* Ag2O3 in Fdd2, orthorhombic, interstitial Cu: r2SCAN with HSE06 band edges (2+/1+) level relative to the valence band maximum 1.23 eV, (2+/1+) level's depth below the conduction band minimum 0.52 eV, (1+/0) level relative to the valence band maximum 1.48 eV, (1+/0) level's depth below the conduction band minimum 0.28 eV
* Ga2ZnO4 in Imma, orthorhombic, Mg replacing Ga, site 4a at 0 0 0: r2SCAN with HSE06 band edges (remark: further charges may be stable) no. of unpaired electrons for defect charge 0 1, no. of unpaired electrons for defect charge -1 0.00